First-principles data

When the niobium–vacancy pair (Nb(Al)–Vac(Al)) in aluminum (in the energetically most favorable arrangement on its migration route) is calculated with PBEsol (remark: this method missed its lab check), the relaxation volume is -5.8 Å³.
When a free-standing (-101) film of 8 cation layers cut from monoclinic (P21/c) HfO2 (with 1 NH3 taken up on each face per 35 Å² cell) is calculated with r2SCAN+rVV10 (remark: not checked against measurements; sensitive to the arrangement of H), the change from the bulk in the spacing between cation layers 1 and 2 (counted from the face with the higher vacuum level) is -6.0 %, the change from the bulk in the spacing between cation layers 2 and 3 (counted from the face with the higher vacuum level) is 3.9 %, the change from the bulk in the spacing between cation layers 3 and 4 (counted from the face with the higher vacuum level) is 0.0 %, the change from the bulk in the spacing between cation layers 4 and 5 (counted from the face with the higher vacuum level) is -0.4 %, the change from the bulk in the spacing between cation layers 5 and 6 (counted from the face with the higher vacuum level) is 1.2 % and the change from the bulk in the spacing between cation layers 6 and 7 (counted from the face with the higher vacuum level) is -0.6 %.
When an In atom (neighbours O at 2.13, 2.13, 2.16, 2.22, 2.23 and 2.28 Å; nearest metal Zn at 3.03 Å; 5.09 Å from the defect) at an O vacancy (charge +1; the missing O was bonded to 4 In; nearest metals In at 1.9 Å, In at 2.1 Å, In at 2.3 Å, In at 2.8 Å and Zn at 3.8 Å) in amorphous In-Ga-Zn oxide (In:Ga:Zn = 3:1:1) is calculated with r2SCAN (remark: not checked against measurements; a learned potential made the glass; the structure isn't a minimum in HSE06; this method's Ga and In couplings were 30 to 70% too small in two measured radicals; the isotropic part lacks core polarization; this form is never the stable one in HSE06), the isotropic ¹¹⁵In hyperfine coupling is 69.9 MHz, the principal ¹¹⁵In hyperfine value (smallest in size) is 67.2 MHz, the principal ¹¹⁵In hyperfine value (middle in size) is 67.2 MHz and the principal ¹¹⁵In hyperfine value (largest in size) is 75.2 MHz.
We ran scalar-relativistic LDA on an isolated neutral Nb–Te atom pair (zero of energy at infinitely separated atoms, lowest electronic state obtained) (remark: not checked against measurements) and found that its interaction energy (0.35 Å apart) is 8333.6 eV, its interaction energy (0.4 Å apart) is 5712.4 eV, its interaction energy (0.45 Å apart) is 4091.8 eV, its interaction energy (0.5 Å apart) is 3041.1 eV, its interaction energy (0.6 Å apart) is 1751.4 eV and its interaction energy (0.7 Å apart) is 1018.6 eV.
When an N atom (bonded to 3 Co of the surface) of reacted NF3 (split into N (on Co) and 3 × F (on Co)) on bare Co(0001) slab (surface coverage 1.19 nm⁻²) is calculated with RPBE ΔSCF on r2SCAN+rVV10 geometries (remark: its lab check passed, but had no case like this; other products may be lower), the core-level N 1s binding energy (from the Fermi level, calibrated to one measured line) is 396.52 eV.
When the OH⁻-induced splitting of the Si–Si linkage in Si(SiH₃)(OH)₂-SiH₃ (a molecular model of silicon) in water with N(CH₃)₄⁺ present (microsolvated by 3 additional H2O, c(preassociated etchant) = 1 mol/L, associative path) is calculated with B3LYP-D4/C-PCM (remark: this method missed its lab check), the Gibbs energy rise at 25 °C (between the two points that set ωB97M-V's barrier) is 70.4 kJ/mol.
We ran HISS on amorphous Ga₂O₃ with one O atom replaced by N (O site, d(Ga–O) = 1.81, 1.87, 1.92 Å in the defect-free cell, EF = E_CBM, chemical potentials from ½N₂ and ½O₂) (remark: a learned potential made the glass; not checked against measurements, and a related check on crystals missed; a single hole may be bound too weakly; one site in one model) and found that its formation energy (charge 0) is 4.94 eV.
When the gas-phase reaction Ru(thd)2(CO)2 + H2 → RuH(thd)(CO)2 + Hthd (thd: 2,2,6,6-tetramethyl-3,5-heptanedionato) is calculated with transition-state theory on PBE0-D3(BJ) (remark: not checked against measurements; oxidative addition wasn't searched), the log10 of the rate per molecule in s⁻¹ under 100 Pa of the co-reactant (200 °C) is -11.9, the log10 of the rate per molecule in s⁻¹ under 100 Pa of the co-reactant (300 °C) is -9.0 and the log10 of the rate per molecule in s⁻¹ under 100 Pa of the co-reactant (400 °C) is -7.0.